First-principles data

(100)-oriented orthorhombic Hf0.5Zr0.5O2 on amorphous SiO2, Hf atom (bonded to 7 O at 2.07 to 2.25 Å; 5.8 Å from the defect's centre; 3.7 Å into the orthorhombic Hf0.5Zr0.5O2 from the interface) at interstitial H (charge +1; 3.9 Å into the orthorhombic Hf0.5Zr0.5O2 from the interface) in a stack / DFT-HSE06 (remark: one small model of the interface; the alloy is an ordered stand-in) / intrinsic-atomic-orbital (IAO) charge of Hf (ground state): 1.55 e
a-HfO2 on monolayer WSe2, Hf atom (bonded to 6 O at 1.98 to 2.34 Å; 2.4 Å from the defect's centre; 2.5 Å into the amorphous HfO2 from the interface) at an O vacancy (charge +2; 1.5 Å into the amorphous HfO2 from the interface) in a stack / HSE06 on HSE06+D3(BJ) geometries (remark: one small model of the interface; includes a wider rearrangement of the stack) / intrinsic-atomic-orbital (IAO) charge of Hf (ground state): 1.51 e
non-crystalline HfO2 layer over a non-crystalline InGaZn4O7 underlayer, Hf atom (bonded to 6 O at 1.92 to 2.41 Å; 2.5 Å from the defect's centre; 0.6 Å into the amorphous HfO2 from the interface) at an O vacancy with added NH (charge +6; 1.6 Å into the amorphous InGaZn4O7 from the interface) in a stack / DFT-HSE06 (remark: one small model of the interface; includes a wider rearrangement of the stack; an unsure alignment; atoms move off their sites; the passivant doesn't stay bonded at the defect) / intrinsic-atomic-orbital (IAO) charge of Hf (ground state): 1.48 e
HfO2/SiO2/Si(110), Hf atom (bonded to 6 O at 1.97 to 2.53 Å; 1.9 Å from the defect's centre; 1.1 Å into the amorphous HfO2 from the SiO2/HfO2 interface nearest the channel's upper face) at an O vacancy (charge 0; 0.9 Å into the amorphous HfO2 from the SiO2/HfO2 interface nearest the channel's upper face) in a stack / DFT-HSE06 (remark: one small model of the interface) / intrinsic-atomic-orbital (IAO) charge of Hf (ground state): 1.24 e
Hf0.5Zr0.5O2/SiO2/Si(001), Hf atom (bonded to 1 H at 2.00 Å and 6 O at 2.06 to 2.28 Å; bonded to the added H; 4.8 Å into the amorphous Hf0.5Zr0.5O2 from the SiO2/Hf0.5Zr0.5O2 interface nearest the channel's upper face) at interstitial H (charge -1; 4.4 Å into the amorphous Hf0.5Zr0.5O2 from the SiO2/Hf0.5Zr0.5O2 interface nearest the channel's lower face) in a stack / DFT-HSE06 (remark: one small model of the interface; includes a wider rearrangement of the stack) / intrinsic-atomic-orbital (IAO) charge of Hf (ground state): 1.50 e
monoclinic HfO2(001) slab supported on non-crystalline SiO2, Hf atom (bonded to 6 O at 2.00 to 2.14 Å; 2.3 Å from the defect's centre; 4.2 Å into the monoclinic HfO2 from the interface) at an O vacancy (charge +2; 2.5 Å into the monoclinic HfO2 from the interface) in a stack / DFT-HSE06 (remark: one small model of the interface) / intrinsic-atomic-orbital (IAO) charge of Hf (ground state): 1.51 e
HfO2/SiO2 on Si0.5Ge0.5(001) strained to Si, Hf atom (bonded to 6 O at 1.97 to 2.20 Å; 4.9 Å into the amorphous HfO2 from the SiO2/HfO2 interface nearest the channel's upper face) in a stack / DFT-HSE06 (remark: one small model of the interface; the alloy is an ordered stand-in) / intrinsic-atomic-orbital (IAO) charge of Hf (ground state): 1.56 e